Calculated properties

[HSE06 hybrid DFT] PdTeI (P4₂/mmc), Cu_{Pd} defect, on 1 of 8 sublattice sites: density of states N(E) averaged over approximately EF ± 0.4 eV = 0.321 states/eV per atom
[r2SCAN+SOC] In₂Ga₃Al₃P₈ (Pm), Ge_{In} defect (site 1 of 2), on 1 of 4 sublattice sites (remark: doubtful: it includes the strain energy of another functional's geometry): substitution energy E_sub = 1.46 eV
[r2SCAN+D3(BJ)] AuInTe2 (Pccm): E_form = -0.27 eV/atom
[SOGGA] Na₂TlPS₄ (I4̄2m), (100) surface, 7.0 Å slab (remark: doubtful: it includes the strain energy of another functional's geometry): surface energy γ = 0.26 J/m2